At the MS0 level, TaNb3PN3 (Cm) (remark: doubtful: it includes the strain energy of another functional's geometry) shows an enthalpy of mixing ΔH_mix from the Cm end members TaNb3P4 and TaNb3N4 of 189.7 meV/atom. At the MS0 level, TaNb3P3N (Cm) (remark: doubtful: it includes the strain energy of another functional's geometry) shows an enthalpy of mixing ΔH_mix from the Cm end members TaNb3P4 and TaNb3N4 of 152.3 meV/atom.